Computed values

Q: What does r²SCAN give for La2Ni2Sn3 (Cmcm)?
A: The number of 5s electrons per tin atom in filled states is 1.4, the centroid of the occupied Sn 5s PDOS (EF = 0) is -7.45 eV, the number of 5p electrons per tin atom in filled states is 2.8 and the centroid of the occupied Sn 5p PDOS (EF = 0) is -2.43 eV.

Task: estimate the HSE06 result for C10H10FN2O2V (C2/c, #15).
Answer: calculated band gap Eg 4.9 eV

Task: estimate the r²SCAN result for La2 Mn1 S6 Ti1 (P2_1/c, #14).
Answer: electron effective mass m* 4.00 mₑ

Task: estimate the r2SCAN+rVV10 result for Cs2 Pb1 S4 Sn2 (C2/m, #12).
Answer: m*_DOS (electrons) 0.76 mₑ, CB effective density of states at 300 K 1.7e+19 per cm³, energy difference between the first and second conduction bands 0.40 eV, effective hole mass 0.73 mₑ, hole density-of-states effective mass 4.0 mₑ and effective density of states in the valence band at 300 K 2e+20 per cm³

Task: estimate the r²SCAN result for Au8 Pd4 Sr1 (I4/mmm, #139).
Answer: absorption cross section per unit volume of a small sphere in water from 400 to 700 nm 21 μm²/μm³ and absorption cross section per unit volume of a small sphere in water from 700 to 1350 nm 6.1 μm²/μm³

Task: estimate the r²SCAN result for Al1 Ge3 Ti2 (Amm2, #38).
Answer: average interband ε₂ between 800 and 2500 nm 30

Task: estimate the r²SCAN result for In1 Nb4 Ru5 (P4/mmm, #123).
Answer: G-modulus 38.2 GPa, modulus of elasticity 108 GPa, Poisson's ratio σ 0.42, mass density 10.3 g/cm3, bulk modulus 221 GPa and AU 9.7

Q: What does r2SCAN+rVV10 give for Bi2 Eu1 Mg5 Sb2 (P-3m1, #164)?
A: The Drude plasma frequency is 0.37 eV, the root mean square (RMS) electron velocity on the Fermi surface is 1.84 ×10⁵ m/s, the resistivity–mean free path product (ρλ) is 859 ×10⁻¹⁶ Ω m², the minimum plasma energy ħω_p is 0.22 eV, the ħω_p (max) is 0.42 eV and the product of bulk resistivity and mean free path (ρ0λ) along the optimal axis is 654 ×10⁻¹⁶ Ω m².

Task: estimate the r²SCAN result for FrBeF3 (Pnma).
Answer: m*_DOS (electrons) 0.46 mₑ, CB effective density of states at 300 K 7.8e+18 per cm³, energy difference between the first and second conduction bands 1.09 eV, effective hole mass 6.4 mₑ, hole density-of-states effective mass 11 mₑ and effective density of states in the valence band at 300 K 9.3e+20 per cm³

Task: estimate the r2SCAN+U shifted to the HSE06 gap result for Li4MnWO6 (C2).
Answer: refractive index at 589 nm nearly normal to the ab plane 2.04, b-axis refractive index at 589 nm 2.15 and 589 nm refractive index along an indicatrix axis inclined at 4° to a 2.19

Q: What does r²SCAN give for magnesium nitride (Ia-3, #206)?
A: The energy separation between the two highest valence bands is 0.00 eV.

Task: estimate the r²SCAN result for La1 O6 Y3 (C2, #5).
Answer: hole band mass in a direction inclined at 9° to [100] 3.8 mₑ, hole effective mass along b 7.7 mₑ and hole effective mass at 9 degrees from the direction perpendicular to the ab plane 8.1 mₑ

Q: What does r2SCAN+U give for Cu2CoSeO6 (P-1)?
A: The hull distance is 140 meV/atom and the mass density is 5.84 g/cm3.

Q: What does r2SCAN+U give for Ni1 O6 Rh1 Sr3 (R-3c, #167)?
A: The number of 3d electrons per nickel atom in filled states is 8.2, the Ni 3d-band center vs. VBM (occupied states) is -3.82 eV, the number of 4d electrons per rhodium atom in filled states is 7.0, the Rh 4d-band center vs. VBM (occupied states) is -3.44 eV, the number of 2p electrons per oxygen atom in filled states is 5.2 and the O 2p-band center vs. VBM (occupied states) is -3.02 eV.

Q: What does r²SCAN give for Ge1 Mo5 Nb6 (Immm, #71)?
A: The mean Bader basin volume V_Bader of Nb is 15.0 Å³, the mean Bader basin volume V_Bader of Mo is 18.2 Å³ and the mean Bader basin volume V_Bader of Ge is 18.7 Å³.

Task: estimate the r²SCAN result for Ti5GaSb3 (P63/mcm).
Answer: Drude plasma frequency 1.94 eV, root mean square (RMS) electron velocity on the Fermi surface 2.19 ×10⁵ m/s, resistivity–mean free path product (ρλ) 32.0 ×10⁻¹⁶ Ω m², minimum plasma energy ħω_p 1.90 eV, ħω_p (max) 2.01 eV and product of bulk resistivity and mean free path (ρ0λ) along the optimal axis 30.7 ×10⁻¹⁶ Ω m²

Q: What does r2SCAN+rVV10 give for α-K2Hg3Ge2S8?
A: The average QTAIM charge of K is 0.84 e, the average QTAIM charge of Hg is 0.57 e, the average QTAIM charge of Ge is 1.43 e and the average QTAIM charge of S is -0.78 e.

Task: estimate the r²SCAN result for Au1 Mn7 N2 (P4/mmm, #123).
Answer: reflectivity (450 nm) 45 %, reflectivity (550 nm) 46 %, reflectivity (633 nm) 45 % and reflectivity (650 nm) 46 %

Task: estimate the r²SCAN result for As4 Sc2 Y1 Zr1 (P2/m, #10).
Answer: unscreened free-electron (Drude) plasma energy 3.91 eV, lowest unscreened intraband plasma energy over electric-field directions 3.85 eV, lowest plasmon frequency 17.26 eV, solar energy absorption of an opaque layer 59 %, luminous transmittance of a 10 nm thick film 33 % and hyperbolic bandwidth 0.00 eV

Task: estimate the r²SCAN result for perovskite LaZrO2N.
Answer: hull distance 19 meV/atom, atomisation energy per atom 7.06 eV/atom and mass density 6.51 g/cm3

Q: What does r²SCAN give for Al1 B4 W1 (Immm, #71)?
A: The Fermi-level density of states is 0.31 per eV per atom.

Task: estimate the r²SCAN result for Au3 Ga1 Th2 (Pmm2, #25).
Answer: zz component of the Ga electric-field-gradient tensor in its principal axis system 6.21 ×10²¹ V/m², EFG asymmetry parameter η at the Ga site 0.16, magnitude of CQ(Ga) 25.7 MHz and highest ν_NQR(Ga) 12.9 MHz

Task: estimate the r2SCAN+rVV10 result for C11H21O2P (P-1, #2).
Answer: bulk modulus K 10 GPa

Task: estimate the r²SCAN result for La1 Ni2 Si4 Y1 (Amm2, #38) (remark: metallic, and in good metals electrons carry most of the heat).
Answer: ratio of bulk modulus to shear modulus 1.68, longitudinal elastic wave velocity (vl) 6.26 km s⁻¹, shear wave velocity 3.61 km s⁻¹, Debye sound velocity vD 4.00 km s⁻¹, characteristic Debye temperature Θ 463 K and minimum lattice thermal conductivity 1.1 W/mK

Q: What does r²SCAN give for Mn1 Pt5 Ta4 (P4/mmm, #123)?
A: The closest Mn–Pt contact distance is 2.75 Å, the distance between nearest platinum atoms is 2.81 Å and the distance between nearest tantalum atoms is 2.81 Å.

Task: estimate the r²SCAN result for Mg1 Pd1 Rh1 Y1 (F-43m, #216).
Answer: formation energy from the elements -0.7 eV/atom

Q: What does r²SCAN give for Ag2 Bi1 Se4 Sn1 (R3m, #160)?
A: The ε′(633 nm) is 19 and the imaginary part of the dielectric constant at a wavelength of 633 nm is 25.

Task: estimate the r2SCAN+rVV10 result for Cl6 Cu1 Ir1 Rb2 (P-3m1, #164).
Answer: number of 3p electrons per chlorine atom in filled states 5.5 and Cl 3p-band center vs. VBM (occupied states) -4.31 eV

Q: What does r2SCAN+rVV10 give for Bi4 In5 Mg2 (P2/m, #10)?
A: The DOS at EF with SOC is 0.41 per eV per atom.

Q: What does r²SCAN give for Ca3 Pd20 Si6 (Fm-3m, #225)?
A: The Fermi-level density of states is 0.37 per eV per atom.

Task: estimate the r²SCAN result for Ga2 Sc5 Te1 (I4/mcm, #140).
Answer: bulk modulus K 76 GPa

Task: estimate the r²SCAN result for Gd2 Li1 Rb1 S4 (Cmcm, #63).
Answer: electron effective mass along a 0.38 mₑ, electron effective mass along the b axis 0.97 mₑ and electron effective mass along c 2.4 mₑ